We ran r²SCAN+rVV10 on BaBi2V4O16 (P-3) and found that its bulk modulus is 33 GPa.

When W7Ni8Pd9 (Pmmm) is calculated with r²SCAN, the bulk modulus is 254 GPa.

We ran r²SCAN on FNV (P4/mmm) and found that its bulk modulus is 224 GPa.

We ran r²SCAN on YNi48Rh15 (P-6m2) and found that its bulk modulus is 215 GPa.

When FrLi2Al6Sb3Te6 (P-4m2) is calculated with r²SCAN, the bulk modulus is 35 GPa.

We ran r²SCAN on Mo3Te4 (R-3) and found that its bulk modulus is 37 GPa.

We ran r²SCAN on AlC₄NSi₄ (Pmn2₁) and found that its bulk modulus is 223 GPa.

When BaCaZn (Cmcm) is calculated with r²SCAN, the bulk modulus is 16 GPa.

We ran r²SCAN on Al₃C₃Y (Pbca) and found that its bulk modulus is 167 GPa.

We ran r²SCAN on Nb₅C₄H (I4/m) and found that its bulk modulus is 271 GPa.

When MoO₇TiZr (P2₁/c) is calculated with r²SCAN+rVV10, the bulk modulus is 83 GPa.

We ran r²SCAN on GeSi₂ (Imma) and found that its bulk modulus is 89 GPa.